First-principles data

compound & space group & case & method & result \\
\hline
RuRhCoAl$_{3}$ & P3m1 & - & PBEsol & enthalpy of formation -0.80 eV per atom \\
RbMgIrCl$_{6}$ & P312 & neutral Kr interstitial, 27-atom supercell & HSE06 & calculated largest gap near E$_{F}$ 3.730 eV; calculated energy separation between the highest filled and lowest empty states 3.730 eV \\